Calculated properties

Compound, Case, Method, Remark, "Core-level Hf 4f7/2 binding energy (from the vacuum level of the adsorbate-free surface, calibrated to one measured line) [eV]"
hydroxyl-covered monoclinic HfO2(-111) with OH densities of 2.3 nm⁻² (terminal) and 2.3 nm⁻² (bridging), "surface Hf atom (bonded to 7 O; 1.8 Å below the adsorbate-free surface's top heavy atom) beside intact adsorbed TaF5, coverage 0.76 × 10¹⁴ cm⁻²", r2SCAN ΔSCF on r2SCAN+rVV10 geometries, "its lab check passed, but had no case like this; partly dissociated, with a bond stretched by over 18%; its calibration, in a metal, may not carry over; a bond of the surface opens; less sure for a transition metal in a compound", 21.32